{"formula": "tetragonal Ge1 Nb1 Ti1", "sg": "I4/mmm", "case": "with the lattice vectors of TiVGe", "xc": "HSE06", "remark": "without LO-TO splitting", "ω_max(Γ) [cm-1]": 376}
{"formula": "rhombohedral Cl1 Cs1 I6", "sg": "R-3m", "xc": "r2SCAN", "remark": "without LO-TO splitting", "ω_max(Γ) [cm-1]": 191}
{"formula": "orthorhombic ordered Al0.5In0.5Pt", "sg": "Pmm2", "xc": "r2SCAN", "remark": "without LO-TO splitting", "ω_max(Γ) [cm-1]": 312}
{"formula": "tetragonal ordered Mg0.5Cd0.5SnAs2", "sg": "I-4", "xc": "PET-OMat-S (machine-learned potential)", "remark": "without LO-TO splitting", "ω_max(Γ) [cm-1]": 270}
{"formula": "monoclinic In4 N3 Sb1", "sg": "Pm", "xc": "PBEsol", "remark": "without LO-TO splitting", "ω_max(Γ) [cm-1]": 514}
{"formula": "orthorhombic ordered Ga0.5Al0.5As0.75Sb0.25", "sg": "Amm2", "xc": "GFN1-xTB (tight binding)", "remark": "without LO-TO splitting", "ω_max(Γ) [cm-1]": 336}
{"formula": "rhombohedral Be1 Cd2 Te4 Zn1", "sg": "R3m", "xc": "r2SCAN", "remark": "without LO-TO splitting", "ω_max(Γ) [cm-1]": 460}
{"formula": "trigonal Cd1 Cu3 O6 Zn2", "sg": "P3m1", "xc": "SevenNet-l3i5 (machine-learned potential)", "remark": "without LO-TO splitting", "ω_max(Γ) [cm-1]": 528}